Formula	Symmetry	System	Theory	Remark	Spin-up minus spin-down electron count in the atom's Voronoi cell [electrons]
HfO2	Pca21	Mg on Hf's site next to Ta on Hf's site, charge -2, spin 1/2, about C1 symmetry, nucleus: Ta with 7 O at 1.94 to 2.40 Å, part of the defect and with the most spin	PBEsol on HSE06 geometries	the electron may be partly the host's own	0.599